Relaxed structures from a DFT study of F on S's site next to O on S's site in MoS2 (P63/mmc); 2H polytype, at the measured lattice

They can include metastable forms, forms that only their symmetry keeps from distorting, and reference structures, such as a clean host or a free molecule. Many lattices were held, and may come from another functional. Learned potentials proposed many of the starting structures, and made any amorphous part.

A supercell with the defect (1 F, 24 Mo, 1 O and 46 S atoms, net moment 1 μB), relaxed in r2SCAN:
72
Lattice="0 10.9777 0 9.507 -5.4889 0 -3.169 0 -12.324" pbc="T T T"
S 6.281 -1.8 -10.768
S 4.751 0.845 -10.769
S -1.606 0.921 -10.801
S 1.591 0.871 -10.81
S 3.165 3.637 -10.799
S 6.328 3.65 -10.795
S -0.01 3.653 -10.795
S -1.583 6.402 -10.78
S 1.597 6.403 -10.808
S 4.72 6.43 -10.81
S 0.005 9.154 -10.81
F 2.928 -1.968 -10.7
Mo 1.636 -0.974 -9.3
Mo 0 1.81 -9.255
Mo 1.587 4.572 -9.251
Mo 4.739 4.581 -9.253
Mo 3.15 7.394 -9.3
Mo -1.586 10.064 -9.253
Mo 6.307 -3.649 -9.248
Mo 4.75 -0.92 -9.158
Mo 3.165 1.797 -9.249
Mo 6.335 1.828 -9.228
Mo -1.585 4.569 -9.226
Mo 0.02 7.328 -9.245
O 3.185 -1.821 -8.263
S 1.591 0.827 -7.72
S -1.597 0.916 -7.703
S 0.014 3.642 -7.69
S 3.165 3.643 -7.702
S 6.334 3.675 -7.69
S -1.567 6.412 -7.685
S 1.637 6.443 -7.709
S 4.686 6.448 -7.719
S 0.059 9.172 -7.71
S 6.331 -1.842 -7.649
S 4.743 0.913 -7.649
S 6.336 -3.655 -4.638
S 1.59 -0.911 -4.633
S 4.748 -0.91 -4.637
S 7.924 -0.907 -4.637
S 0.001 1.835 -4.635
S 3.168 1.835 -4.633
S 6.339 1.835 -4.634
S 1.585 4.582 -4.634
S 4.753 4.581 -4.635
S 7.923 4.58 -4.635
S 0.003 7.326 -4.635
S 3.169 7.331 -4.633
Mo 7.922 -4.567 -3.083
Mo 3.171 -1.823 -3.074
Mo 6.338 -1.823 -3.087
Mo 1.585 0.92 -3.08
Mo 4.754 0.919 -3.081
Mo 7.924 0.92 -3.081
Mo 0 3.666 -3.081
Mo 3.169 3.665 -3.081
Mo 6.339 3.665 -3.082
Mo 1.587 6.411 -3.079
Mo 4.754 6.411 -3.081
Mo 0.002 9.155 -3.081
S 6.338 -3.648 -1.529
S 1.583 -0.908 -1.524
S 4.76 -0.91 -1.526
S 7.918 -0.912 -1.528
S -0.002 1.837 -1.528
S 3.17 1.835 -1.527
S 6.339 1.834 -1.528
S 1.583 4.58 -1.527
S 4.754 4.58 -1.528
S 7.922 4.581 -1.529
S 0 7.324 -1.527
S 3.171 7.324 -1.524

A supercell with the defect (1 F, 24 Mo, 1 O and 46 S atoms, net moment 1 μB), relaxed in HSE06:
72
Lattice="0 10.9777 0 9.507 -5.4889 0 -3.169 0 -12.324" pbc="T T T"
S -1.604 0.921 -10.788
S 1.589 0.874 -10.797
S 3.166 3.639 -10.786
S 6.332 3.65 -10.78
S -0.009 3.656 -10.78
S -1.582 6.403 -10.763
S 1.596 6.401 -10.793
S 4.723 6.424 -10.796
S 0.003 9.154 -10.795
F 2.912 -1.981 -10.696
S 6.286 -1.796 -10.749
S 4.757 0.848 -10.75
Mo 6.309 -3.653 -9.252
Mo 1.638 -0.972 -9.305
Mo -0.001 1.812 -9.257
Mo 3.162 1.801 -9.253
Mo 1.589 4.572 -9.253
Mo 4.74 4.579 -9.255
Mo 3.153 7.393 -9.304
Mo -1.584 10.067 -9.254
Mo 4.757 -0.916 -9.15
Mo 6.338 1.831 -9.227
Mo -1.58 4.571 -9.226
Mo 0.022 7.329 -9.246
O 3.192 -1.819 -8.286
S 6.341 -1.847 -7.663
S 1.59 0.829 -7.741
S -1.596 0.917 -7.721
S 4.742 0.924 -7.664
S 0.017 3.642 -7.707
S 3.166 3.643 -7.72
S 6.336 3.678 -7.707
S -1.564 6.413 -7.701
S 1.642 6.443 -7.729
S 4.687 6.445 -7.738
S 0.062 9.176 -7.73
S 6.334 -3.655 -4.619
S 1.587 -0.911 -4.615
S 4.747 -0.91 -4.619
S 7.922 -0.908 -4.619
S -0.001 1.835 -4.616
S 3.166 1.834 -4.615
S 6.337 1.835 -4.616
S 1.583 4.581 -4.616
S 4.751 4.58 -4.616
S 7.922 4.579 -4.617
S 0.001 7.325 -4.616
S 3.167 7.329 -4.615
Mo 7.92 -4.568 -3.08
Mo 3.169 -1.823 -3.074
Mo 6.336 -1.824 -3.085
Mo 1.583 0.92 -3.078
Mo 4.753 0.919 -3.08
Mo 7.923 0.92 -3.079
Mo -0.002 3.665 -3.079
Mo 3.167 3.665 -3.079
Mo 6.337 3.664 -3.08
Mo 1.585 6.41 -3.078
Mo 4.752 6.41 -3.079
Mo 0 9.154 -3.079
S 6.336 -3.65 -1.544
S 1.582 -0.909 -1.54
S 4.757 -0.91 -1.541
S 7.917 -0.912 -1.543
S -0.004 1.837 -1.542
S 3.168 1.835 -1.542
S 6.337 1.834 -1.542
S 1.582 4.579 -1.542
S 4.752 4.579 -1.543
S 7.92 4.58 -1.543
S -0.002 7.324 -1.542
S 3.169 7.323 -1.539

A supercell with the defect (1 F, 24 Mo, 1 O and 46 S atoms, net moment 1 μB), relaxed in PBEsol:
72
Lattice="0 10.9777 0 9.507 -5.4889 0 -3.169 0 -12.324" pbc="T T T"
S 6.285 -1.803 -10.765
S 4.755 0.84 -10.766
S -1.611 0.917 -10.796
S 1.586 0.869 -10.806
S -0.012 3.646 -10.792
S 3.164 3.628 -10.795
S 6.325 3.644 -10.793
S -1.583 6.396 -10.778
S 1.592 6.388 -10.804
S 4.721 6.421 -10.805
S -0.006 9.148 -10.806
F 2.901 -1.986 -10.706
Mo 1.63 -0.983 -9.304
Mo -0.004 1.805 -9.255
Mo 1.585 4.561 -9.25
Mo 4.737 4.573 -9.253
Mo 3.145 7.388 -9.303
Mo -1.592 10.06 -9.253
Mo 6.306 -3.65 -9.245
Mo 4.747 -0.929 -9.166
Mo 3.168 1.788 -9.248
Mo 6.336 1.822 -9.228
Mo -1.583 4.564 -9.226
Mo 0.016 7.32 -9.245
O 3.181 -1.829 -8.275
S 6.331 -1.84 -7.656
S 1.586 0.819 -7.727
S -1.6 0.911 -7.705
S 4.748 0.903 -7.657
S 0.012 3.634 -7.691
S 3.165 3.633 -7.705
S 6.331 3.669 -7.692
S -1.568 6.406 -7.687
S 1.634 6.43 -7.715
S 4.681 6.439 -7.724
S 0.05 9.167 -7.716
S 6.338 -3.647 -4.634
S 1.591 -0.902 -4.626
S 4.751 -0.902 -4.631
S 7.927 -0.9 -4.634
S 0.004 1.842 -4.631
S 3.171 1.841 -4.629
S 6.341 1.843 -4.63
S 1.589 4.589 -4.63
S 4.755 4.588 -4.63
S 7.926 4.586 -4.631
S 0.007 7.334 -4.63
S 3.171 7.336 -4.626
Mo 7.925 -4.56 -3.083
Mo 3.173 -1.816 -3.073
Mo 6.341 -1.816 -3.086
Mo 1.587 0.928 -3.077
Mo 4.757 0.927 -3.08
Mo 7.928 0.928 -3.082
Mo 0.003 3.673 -3.082
Mo 3.172 3.672 -3.079
Mo 6.342 3.672 -3.081
Mo 1.59 6.418 -3.077
Mo 4.757 6.418 -3.08
Mo 0.005 9.162 -3.079
S 6.341 -3.643 -1.533
S 1.586 -0.901 -1.525
S 4.762 -0.902 -1.529
S 7.923 -0.903 -1.533
S -0.001 1.845 -1.53
S 3.173 1.842 -1.529
S 6.343 1.841 -1.53
S 1.586 4.586 -1.529
S 4.756 4.586 -1.53
S 7.924 4.589 -1.531
S 0.002 7.331 -1.529
S 3.174 7.33 -1.525

A supercell with the defect (1 F, 24 Mo, 1 O and 46 S atoms, net moment 1 μB), relaxed in RPBE:
72
Lattice="0 10.9777 0 9.507 -5.4889 0 -3.169 0 -12.324" pbc="T T T"
S 6.282 -1.804 -10.78
S 4.752 0.841 -10.78
S -1.608 0.918 -10.81
S 1.588 0.873 -10.82
S -0.011 3.648 -10.806
S 3.165 3.631 -10.808
S 6.326 3.645 -10.807
S -1.584 6.397 -10.793
S 1.594 6.392 -10.819
S 4.724 6.422 -10.82
S -0.003 9.15 -10.821
F 2.925 -1.971 -10.736
Mo 1.63 -0.976 -9.301
Mo -0.002 1.807 -9.252
Mo 4.738 4.575 -9.251
Mo 3.149 7.385 -9.3
Mo -1.589 10.06 -9.251
Mo 6.308 -3.65 -9.243
Mo 4.751 -0.925 -9.16
Mo 3.167 1.791 -9.245
Mo 6.335 1.824 -9.226
Mo -1.584 4.565 -9.225
Mo 1.586 4.565 -9.249
Mo 0.017 7.322 -9.245
O 3.182 -1.827 -8.24
S 1.588 0.822 -7.707
S -1.598 0.912 -7.687
S 0.013 3.637 -7.674
S 3.165 3.637 -7.687
S 6.333 3.67 -7.675
S -1.567 6.408 -7.671
S 1.635 6.435 -7.697
S 4.684 6.441 -7.704
S 0.054 9.167 -7.698
S 6.332 -1.841 -7.635
S 4.747 0.907 -7.636
S 6.337 -3.649 -4.651
S 4.749 -0.906 -4.652
S 1.591 -0.906 -4.649
S 7.925 -0.902 -4.649
S 0.002 1.84 -4.648
S 3.169 1.839 -4.648
S 6.34 1.84 -4.647
S 1.586 4.587 -4.648
S 4.754 4.586 -4.648
S 7.924 4.585 -4.649
S 0.004 7.33 -4.649
S 3.17 7.336 -4.649
Mo 7.923 -4.562 -3.083
Mo 3.172 -1.818 -3.077
Mo 6.339 -1.818 -3.087
Mo 1.586 0.925 -3.081
Mo 4.756 0.923 -3.083
Mo 7.926 0.925 -3.081
Mo 0.001 3.671 -3.082
Mo 3.17 3.67 -3.082
Mo 6.34 3.67 -3.082
Mo 1.588 6.416 -3.081
Mo 4.755 6.417 -3.083
Mo 0.004 9.16 -3.083
S 6.339 -3.644 -1.517
S 1.585 -0.904 -1.514
S 4.76 -0.906 -1.514
S 7.919 -0.907 -1.515
S -0.001 1.842 -1.516
S 3.171 1.839 -1.516
S 6.34 1.838 -1.516
S 1.585 4.585 -1.515
S 4.754 4.585 -1.517
S 7.923 4.585 -1.517
S 0.002 7.33 -1.516
S 3.172 7.329 -1.513
